First-principles data

* bare (100) face of TiN, surface N atom (bonded to 5 Ti, and to Hf of the adsorbate; 0.2 Å above the adsorbate-free surface's top heavy atom) beside intact adsorbed Hf(NEtMe)4, surface coverage 0.56 nm⁻²: r²SCAN ΔSCF on r²SCAN+rVV10 geometries (remark: its lab check passed, but had no case like this) N 1s core-level binding energy relative to E$_F$ (calibrated against one experimental peak) 397.29 eV, N 1s core-level shift with respect to the substrate line 0.08 eV, initial-state N 1s chemical shift referenced to the substrate signal 0.09 eV, screening component of the substrate-referenced nitrogen 1s binding-energy shift -0.01 eV
* OH-terminated amorphous Ta$_2$O$_5$ (4.7 OH nm⁻²), N atom (in C12H29N3Ta; bonded to C and Ta) of the adsorbed product of the step O-H* + Ta(NtBu)(NEt2)3 → O-Ta(NtBu)(NEt2)2* + HNEt2, surface coverage 0.79 nm⁻²: HSE06 ΔSCF on r²SCAN+rVV10 geometries (remark: its lab check passed, but had no case like this; one small patch, and a learned potential made the glass; the surface is metastable, as it has a lower form; the product may have lower forms) N 1s BE (vs. E$_{vac}$ of the adsorbate-free surface, one-point calibration to experiment) 400.50 eV
* α-cristobalite SiO$_2$(101) with 4.9 Q³ silanols/nm², N atom (in C4H12NOSi; bonded to H, C and Si; accepting an H bond from O, donating an H bond to O) of the adsorbed product of the step O-SiH2(NHtBu)* + OH → O-SiH(NHtBu)(OH)* + H (earlier: SiH2(NHtBu)2 binds at O-H and loses NHtBu as tBuNH2), surface coverage 0.61 nm⁻²: HSE06 ΔSCF on r²SCAN+rVV10 geometries (remark: its lab check passed, but had no case like this; the product may have lower forms) N 1s BE (vs. E$_{vac}$ of the adsorbate-free surface, one-point calibration to experiment) 404.05 eV
* hydroxylated monoclinic ZrO$_2$(-111) surface (4.5 bridging OH/nm²), N atom (bonded to 2 C and Zr; one of 2 alike) of intact adsorbed Zr(NEtMe)4, surface coverage 0.75 nm⁻²: PBEsol ΔSCF on r²SCAN+rVV10 geometries (remark: its lab check passed, but had no case like this; a bond of the surface opens) N 1s BE (vs. E$_{vac}$ of the adsorbate-free surface, one-point calibration to experiment) 402.34 eV
* bare (10-10) face of GaN, surface N atom (bonded to 3 Ga, and to Al of the adsorbate; 0.2 Å above the adsorbate-free surface's top heavy atom; one of 2 alike) beside reacted AlMe2Cl (split into CH3AlCl (on Ga and N) and CH3 (on Ga)), surface coverage 1.01 nm⁻²: HSE06 ΔSCF on r²SCAN+rVV10 geometries (remark: its lab check passed, but had no case like this; other products may be lower) N 1s BE (vs. E$_{vac}$ of the adsorbate-free surface, one-point calibration to experiment) 401.65 eV, N 1s core-level shift with respect to the substrate line -0.14 eV
* hydroxyl-terminated α-Al$_2$O$_3$(0001) at a bridging OH coverage of 15.3 nm⁻², N atom (in C10H24N3W; bonded to 2 C and W) of the adsorbed product of the step O-H* + W(NtBu)2(NMe2)2 → O-W(NtBu)2(NMe2)* + HNMe2, surface coverage 0.73 nm⁻²: PBEsol ΔSCF on r²SCAN+rVV10 geometries (remark: its lab check passed, but had no case like this; the product may have lower forms) N 1s BE (vs. E$_{vac}$ of the adsorbate-free surface, one-point calibration to experiment) 401.81 eV
* OH-terminated amorphous InGaZnO$_4$ (6.9 OH nm⁻²), N atom (in C12H29N3Ta; bonded to 2 C and Ta, and to Ga of the surface) of the adsorbed product of the step O-H* + Ta(NtBu)(NEt2)3 → O-Ta(NtBu)(NEt2)2* + HNEt2, surface coverage 0.86 nm⁻²: PBEsol ΔSCF on r²SCAN+rVV10 geometries (remark: its lab check passed, but had no case like this; one small patch, and a learned potential made the glass; the surface is metastable, as it has a lower form; the product may have lower forms) N 1s BE (vs. E$_{vac}$ of the adsorbate-free surface, one-point calibration to experiment) 403.39 eV
* p(2×2) asymmetric-dimer reconstruction of clean Ge(100), N atom (in C2H6N; bonded to 2 C, and to Ge of the surface) of the adsorbed product of the step ZrCp(NMe2)3 → Zr(C5H5)(NMe2)2* + NMe2*, surface coverage 0.78 nm⁻²: PBEsol ΔSCF on r²SCAN+rVV10 geometries (remark: its lab check passed, but had no case like this; the product may have lower forms) N 1s BE (vs. E$_{vac}$ of the adsorbate-free surface, one-point calibration to experiment) 402.63 eV
* bare (111)-oriented palladium surface, N atom (bonded to 2 C and Hf, and to Pd of the surface; one of 2 alike) of intact adsorbed Hf(NMe2)4, surface coverage 0.95 nm⁻²: r²SCAN ΔSCF on r²SCAN+rVV10 geometries (remark: its lab check passed, but had no case like this) N 1s core-level binding energy relative to E$_F$ (calibrated against one experimental peak) 397.73 eV
* bare (0001)-oriented titanium surface, N atom (in NH2; bonded to 2 H, and to 3 Ti of the surface) of the adsorbed product of the step NH3 → NH2* + H* (NH3 dissociates at a bond to H), surface coverage 0.84 nm⁻²: RPBE ΔSCF on r²SCAN+rVV10 geometries (remark: its lab check passed, but had no case like this; the product may have lower forms) N 1s core-level binding energy relative to E$_F$ (calibrated against one experimental peak) 398.45 eV
* amorphous HfO$_2$ surface at a coverage of 6.7 F atoms per nm², N atom (bonded to 2 C and Hf, and to Hf of the surface; one of 2 alike) of intact adsorbed Hf(NMe2)4, surface coverage 0.84 nm⁻²: HSE06 ΔSCF on r²SCAN+rVV10 geometries (remark: its lab check passed, but had no case like this; one small patch, and a learned potential made the glass; the surface is metastable, as it has a lower form) N 1s BE (vs. E$_{vac}$ of the adsorbate-free surface, one-point calibration to experiment) 404.21 eV
* monoclinic-phase HfO$_2$(010) between two W(110) electrodes, added N atom (bonded to 3 W at 2.10 to 2.19 Å and 2 Hf at 2.13 to 2.39 Å; 1.5 Å outside the electrode's outer plane) at N on O's site (1.5 Å outside the electrode's outer plane) in a stack: r²SCAN ΔSCF (remark: atoms' shifts narrowly missed their lab check; one small model of the interface; atoms move off their sites; the oxide's binding energies are probably too high) N 1s BE (vs. E$_F$, calibrated to one measured line) 397.16 eV
* O-covered W(110) (0.50 ML, threefold sites, 2×1), N atom (in C2H6N; bonded to 2 C, and to 2 W of the surface) of the adsorbed product of the step Hf(NMe2)4 → Hf(NMe2)3* + NMe2*, surface coverage 0.88 nm⁻²: PBEsol ΔSCF on r²SCAN+rVV10 geometries (remark: its lab check passed, but had no case like this; the product may have lower forms) N 1s core-level binding energy relative to E$_F$ (calibrated against one experimental peak) 398.71 eV
* bare Si0.5Ge0.5(100), with buckled dimers (p(2×2)), N atom (in C2H6N; bonded to 2 C, and to Si of the surface) of reacted HfCp(NMe2)3 (split into C9H17HfN2 (on Ge) and C2H6N (on Si)), coverage 0.82 per nm²: r²SCAN ΔSCF on r²SCAN+rVV10 geometries (remark: its lab check passed, but had no case like this; one random arrangement of the alloy; other products may be lower) N 1s BE (vs. E$_{vac}$ of the adsorbate-free surface, one-point calibration to experiment) 403.06 eV
* TiN(001)/amorphous Ta$_2$O$_5$/TiN(001) with an excess of 5.2 O atoms nm⁻², N atom (bonded to 4 Ti at 2.08 to 2.17 Å and 1 Al at 2.09 Å; bonded to the added Al; in the electrode's outer plane) at Al on Ti's site (0.3 Å outside the electrode's outer plane) in a stack: r²SCAN ΔSCF (remark: atoms' shifts narrowly missed their lab check; one small model of the interface) N 1s BE (vs. E$_F$, calibrated to one measured line) 396.24 eV, shift in the nitrogen 1s binding energy from its average in the interior of the electrode in the structure without the defect -1.02 eV
* bare Al(111), N atom (bonded to 2 C and Zr; one of 2 alike) of intact adsorbed Zr(NMe2)4, coverage 0.91 per nm²: RPBE ΔSCF on r²SCAN+rVV10 geometries (remark: its lab check passed, but had no case like this; the hole is probably overscreened in this small cell; a charge-transfer final state, so the main line may lie higher) N 1s core-level binding energy relative to E$_F$ (calibrated against one experimental peak) 398.45 eV
* Ir(111)-(2×2)-O (θ = 1/4, fcc sites), N atom (in C3H9AlN; bonded to 3 C and Al) of reacted AlH3(NMe3) (split into C3H11AlN (on Ir and O) and H (on Ir)), surface coverage 0.98 nm⁻²: RPBE ΔSCF on r²SCAN+rVV10 geometries (remark: its lab check passed, but had no case like this; other products may be lower; the hole is probably overscreened in this small cell) N 1s core-level binding energy relative to E$_F$ (calibrated against one experimental peak) 401.67 eV
* hydroxylated (010) surface of β-Ga$_2$O$_3$ with OH densities of 5.8 nm⁻² (terminal) and 5.8 nm⁻² (bridging), N atom (in H3N2; bonded to 2 H and N; accepting an H bond from O, donating an H bond to O) of the adsorbed product of the step OH* + N2H4 → NHNH2* + H2O, surface coverage 0.73 nm⁻²: PBEsol ΔSCF on r²SCAN+rVV10 geometries (remark: its lab check passed, but had no case like this; the product may have lower forms) N 1s BE (vs. E$_{vac}$ of the adsorbate-free surface, one-point calibration to experiment) 404.72 eV
* nitrided SiO$_2$/4H-SiC(11-20), N atom (bonded to 3 Si at 1.75 to 1.77 Å; 5.9 Å from the defect's centre; 0.9 Å into the 4H-SiC from the interface) at interstitial H (charge -1; 3.5 Å into the amorphous SiO2 from the interface) in a stack: PBEsol ΔSCF on HSE06 geometries (remark: atoms' shifts narrowly missed their lab check; one small model of the interface) binding-energy separation between the N 1s core level and the 4H-SiC VBM (calibrated with one measured line) 396.54 eV
* bare (10-10) face of AlN, N atom (bonded to N and O) of intact adsorbed N2O, surface coverage 1.08 nm⁻²: PBEsol ΔSCF on r²SCAN+rVV10 geometries (remark: its lab check passed, but had no case like this; less sure, as electrons probably drifted into a level that the hole pulls down) N 1s BE (vs. E$_{vac}$ of the adsorbate-free surface, one-point calibration to experiment) 405.55 eV, N 1s core-level shift with respect to the substrate line 4.20 eV
* fluorinated ZnO(10-10) (wurtzite) with F at 11.9 per nm², N atom (bonded to 2 C and Si, and to Zn of the surface) of intact adsorbed SiMe3(NMe2), surface coverage 0.75 nm⁻²: PBEsol ΔSCF on r²SCAN+rVV10 geometries (remark: its lab check passed, but had no case like this; the surface is metastable, as it has a lower form; a bond of the surface opens) N 1s BE (vs. E$_{vac}$ of the adsorbate-free surface, one-point calibration to experiment) 406.12 eV
* orthorhombic-phase Hf$_{0.5}$Zr$_{0.5}$O$_2$ layer contacted on both sides by W(001), with oxygen added at 6.0 atoms nm⁻², added N atom (bonded to 4 W at 1.93 to 2.20 Å; in the electrode's outer plane that the polarization points towards) at N on O's site (in the electrode's outer plane that the polarization points towards) in a stack: r²SCAN ΔSCF (remark: atoms' shifts narrowly missed their lab check; one small model of the interface; the stack has a lower, rebuilt form; includes a wider rearrangement of the stack; atoms move off their sites; the oxide's binding energies are probably too high) N 1s BE (vs. E$_F$, calibrated to one measured line) 397.51 eV
* bare Mo(110), N atom (bonded to 3 C and Al) of intact adsorbed AlH3(NMe3), coverage 0.89 per nm²: RPBE ΔSCF on r²SCAN+rVV10 geometries (remark: its lab check passed, but had no case like this; at best metastable, as a reacted form is lower; the hole is probably overscreened in this small cell) N 1s core-level binding energy relative to E$_F$ (calibrated against one experimental peak) 402.12 eV
* (10-10) face of beta-Si$_3$N$_4$ bearing 4.5 NH$_2$ and 4.5 NH species per square nanometre, surface N atom (bonded to 2 H and Si, and to Al of the adsorbate; donating an H bond to N; level with the adsorbate-free surface's top heavy atom; one of 2 alike) beside intact adsorbed AlCl3, surface coverage 0.76 nm⁻²: PBEsol ΔSCF on r²SCAN+rVV10 geometries (remark: its lab check passed, but had no case like this) N 1s BE (vs. E$_{vac}$ of the adsorbate-free surface, one-point calibration to experiment) 403.15 eV, N 1s core-level shift with respect to the substrate line 1.68 eV